First-principles data

[r²SCAN] Y₂NO [No. 166], (112̄0) surface plane, 10.2 Å thick: mean nearest-neighbour (NN) spacing = 2.321 angstrom, film thickness measured between the outermost atomic centers = 8.850 angstrom, shortest nearest-neighbor distance = 2.189 angstrom
[PBEsol] Ta₂W₂MoS₁₀, point defect Ta_{W} (q = 0) (site 1 of 2) in a sheet, supercell size: 30 atoms: workfunction = 5.8 eV
[LAK] ordered GeS₀.₅Te₀.₅ [No. 11], (100) surface plane, 11.5 Å thick: conduction band minimum below the vacuum level = 3.4 eV
[r²SCAN] Ag3TaSSe3 [R3m]: electron band mass = 0.53 m₀
[vdW-DF-C09] TaMnCo₂ [No. 225], (110) surface plane, 4.2 Å thick: average DOS within approximately ±0.2 eV of the Fermi level = 0.863 states/eV per atom, near-EF spin polarization = -13.51 %, largest atomic spin magnetic moment = 3.560 μB
[PBEsol] Ba2Al [I4/mmm], Zn substituting for Al, 1 in 9 (remark: doubtful): ΔE_sub = -0.2 eV
[HSE06] Sr₂Sb [No. 139], (100) surface plane, 12.4 Å thick: calculated bandgap = 0.0 eV
[vdW-DF-C09] MnPd4 [I4/m], (001) surface, 3.9 Å film (remark: not the ground state): net spin moment = 1.0 Bohr magnetons per atom
[r²SCAN] Mn₂ZnGa [No. 123], point defect V_{Ga} (q = 0), supercell size: 32 atoms: average outward displacement of the defect's nearest neighbors = -0.012 angstrom, largest displacement magnitude among host-lattice atoms = 0.047 angstrom
[r2SCAN-L] WAl₅ [No. 182], point defect Ir_{W}, 1/8 substitution: average DOS within approximately ±0.4 eV of the Fermi level = 0.227 states/eV per atom
[r²SCAN] Ta₃W₃C₂N₄ [No. 156], point defect Cl_{N} (site 3 of 4), 1/16 substitution: ΔE_sub = 6.2 eV
[HSE06] TiSiO₄ [No. 113], (100) surface plane, 6.6 Å thick: calculated bandgap = 4.0 eV
[r²SCAN] monoclinic FeAsO₄, (001) surface plane, 11.0 Å thick (remark: not the ground state): largest atomic spin magnetic moment = 3.969 μB
[HSE06] Ni₄Co₂AuIn₃ [No. 6] (remark: doubtful): V/N = 16 A^3/atom
[LDA] ordered Ga₀.₂₅Al₀.₇₅As₀.₂₅P₀.₂₅Sb₀.₅ [No. 8]: ΔEf = -0.3 eV atom⁻¹
[HSEsol] BeZn₃S₂Se₂ [No. 35]: calculated widest band gap in the vicinity of the Fermi level = 3.126 eV, calculated energy gap between occupied and unoccupied states = 3.126 eV